Simulation summary

Calculations on ScSn2 on InGaAs2(110) with r2SCAN with HSE06 band edges (remark: this method failed its lab check) yield an electron barrier of -0.31 eV and a hole barrier of 0.83 eV.
With r2SCAN+rVV10 with HSE06 band edges, we obtain for P63/mmc Ti3Al(0001) on P63/mmc Zr2N2S(0001) (remark: this method failed a lab check: a barrier's change between two metals on one substrate) an electron barrier of -0.22 eV and a hole barrier of 1.65 eV.
With r2SCAN+rVV10 with HSE06 band edges, we obtain for W(110) on Ta3N5(110) (pseudobrookite structure) an electron barrier of 0.30 eV.
Calculations on TiGe2 on BP(001) with r2SCAN with HSE06 band edges (remark: this method failed a lab check: a barrier's change between two contacts on one III–V crystal; this method failed a lab check: a barrier's change between two nitrides or other such compounds on Si or Ge) yield an electron barrier of 1.00 eV and a hole barrier of 0.95 eV.
Calculations on the corundum-type Al2O3(11−20)–CuZn(110) interface with r2SCAN+rVV10 with HSE06 band edges yield an electron barrier of 3.36 eV.
With r2SCAN with HSE06 band edges, we obtain for the InAs(110)–NbN interface (remark: this method failed a lab check: a barrier's change between two contacts on one III–V crystal; this method failed a lab check: a barrier's change between two nitrides or other such compounds on Si or Ge) an electron barrier of -0.24 eV and a hole barrier of 0.48 eV.
Calculations on FeAl3Si2(100) [Pbcn] on SrIn2O4(100) [Pnma] with r2SCAN+rVV10 with HSE06 band edges (remark: this method failed a lab check: a barrier's change between two metals on one substrate) yield an electron barrier of -0.09 eV and a hole barrier of 3.58 eV.
Calculations on Ta3B4 on ZnO(10-10) with r2SCAN with HSE06 band edges (remark: this method failed its lab check) yield an electron barrier of 0.09 eV and a hole barrier of 2.41 eV.